First-principles data

Task: estimate the PBE result for hexagonal C2 Co7 Sm3 (space group P6$_3$/mmc).
Answer: a 5.103 angstrom and c lattice constant 14.01 angstrom

Task: estimate the RPBE result for cubic Y$_2$O$_3$ (remark: doubtful: the k-points may have missed a band edge, or a crossing of bands).
Answer: calculated bandgap energy 4.31 eV
When it is measured, the band gap is 5.6 eV (approximate).

Q: What does LDA give for tetragonal Ba4 Hf1 O12 Sn1 Zr2 (space group P4/mmm) (remark: doubtful)?
A: The hole eff. mass (directional harmonic avg.) is 1.192 m_e.

Task: estimate the r2SCAN result for reidite (ZrSiO$_4$) (+2% isotropic strain within the (100) plane).
Answer: hole eff. mass (directional harmonic avg.) 1.438 m_e

Task: estimate the PET-OMat-S+D3(BJ) (machine-learned potential) result for 2H-SnS2 (space group P-3m1) (-2.4% biaxial strain in the (0001) plane).
Answer: energy difference ΔE with respect to the unstrained lattice 13.76 meV/atom and mean in-plane stress (negative in compression) -3.947 GPa

Task: estimate the HSE03 result for trigonal S3 Se1 Sn1 W1 (space group P3m1) ((0001) plane strained biaxially by +2%, remaining dimensions unchanged) (remark: doubtful: the gap is so narrow that the bands may be crossed or inverted).
Answer: calculated bandgap energy 0.13 eV

Q: What does r2SCAN give for trigonal In3 S1 Te2 (space group P$\bar{3}$m1) (-1.5% isotropic strain within the (0001) plane)?
A: The a is 4.220 angstrom, the c lattice constant is 10.62 angstrom, the density ρ is 6.404 g/cc, the mean nearest-neighbour (NN) spacing is 2.948 angstrom, the d$_{min}$(S–first shell) is 2.872 angstrom and the d$_{max}$ from S to its first coordination shell is 2.872 angstrom.

Task: estimate the HSE06@PBE result for a sheet of Hf3 S8 Zr1.
Answer: calculated E$_g$ (direct) 2.231 eV

Task: estimate the PBEsol+D3(BJ)-ATM result for ZB InAs (+2.25% isotropic strain within the (110) plane).
Answer: energy difference ΔE with respect to the unstrained lattice 9.391 meV/atom and mean in-plane stress (negative in compression) 2.428 GPa

Q: What does LDA give for orthorhombic Fe2 Ni1 Pt1 (space group Cmmm)?
A: The net magnetic moment μ is 1.58 μB/atom.

Task: estimate the LDA result for trigonal Ca1 O2 Zn1 (space group P3m1) (-3% isotropic strain within the (11$\bar{2}$0) plane).
Answer: static dielectric constant ε$_0$ 9.5

Q: What does SevenNet-0 (machine-learned potential) give for tetragonal Br1 Cs6 I1 O2 (space group P4/mmm)?
A: The Hill-averaged shear modulus G$_H$ is 7.47 GPa, the Young's modulus E in the Hill approximation is 19.35 GPa, the C11 is 27.45 GPa, the C12 is 10.00 GPa, the C13 is 9.86 GPa and the C33 is 27.46 GPa.

Task: estimate the r2SCAN result for hexagonal Ag1 La5 Pb3 (space group P6$_3$/mcm) (+1.6% isotropic strain within the (10$\bar{1}$0) plane) (remark: doubtful).
Answer: N(E) within ~0.4 eV of E$_F$ 0.855 states/eV per atom

Task: estimate the SevenNet-l3i5 (machine-learned potential) result for monoclinic Co3 Fe3 Ni4 Pd2 (space group Cm) (uniaxially strained by +3.6% along [100]).
Answer: energy difference ΔE with respect to the unstrained lattice 8.441 meV/atom and axial stress under uniaxial loading (tensile positive) 6.235 GPa

Q: What does PBEsol give for a sheet of Ge1 Se1?
A: The mean 2D Young's modulus is 46.38 N/m.

Task: estimate the MACE-MPA-0 (machine-learned potential) result for orthorhombic Co1 F4 Ni1 (space group Cmmm) (+2.4% isotropic strain within the (001) plane).
Answer: energy difference ΔE with respect to the unstrained lattice 5.800 meV/atom and mean in-plane stress (negative in compression) 3.143 GPa

Task: estimate the LDA (VWN) result for Mo$_6$AgS$_8$ Chevrel phase (remark: doubtful).
Answer: N(E) within ~0.4 eV of E$_F$ 0.533 states/eV per atom

Q: What does EAM (force field) give for orthorhombic Ag1 Zr2 (space group Cmmm)?
A: The energy relative to the ordered I4/mmm structure is 1.493 meV/atom.

Task: estimate the MACE-MPA-0+D3(BJ) (machine-learned potential) result for monoclinic Al1 B1 Ga1 N3 (space group Cm).
Answer: minimum optical phonon frequency ω$_{min}$ at the Γ point (imaginary modes negative) 47.66 cm⁻¹

Q: What does PBE give for monoclinic Ag1 Cu1 Ge1 S3 (space group Cm)?
A: The calculated bandgap energy is 0.00 eV.

Task: estimate the PBE result for rhombohedral Hf1 Nb1 O4 (space group R$\bar{3}$m).
Answer: N(E) within ~0.2 eV of E$_F$ 0.996 states/eV per atom

Task: estimate the PBE result for NaSb (space group P4/mmm).
Answer: density ρ 4.552 g/cc, mean nearest-neighbour (NN) spacing 3.297 angstrom, a 3.297 angstrom, c lattice constant 4.858 angstrom and mean distance between the antimony site and the 12 closest atoms 3.343 angstrom
In the lab, NaSb (P21/c) shows a density of 4.03 g/cm³ (X-ray).

Task: estimate the HSE06 result for high cristobalite (SiO$_2$) (external pressure of 3 GPa).
Answer: calculated bandgap energy 7.17 eV
Measurements on SiO2 (phase not stated) at ambient pressure find a band gap of 8.8 eV.

Q: What does mBJ give for triclinic Li2 Ni1 O8 W2 (space group P$\bar{1}$) ((010) plane strained biaxially by +2%, remaining dimensions unchanged)?
A: The net magnetic moment μ is 0.15 μB/atom.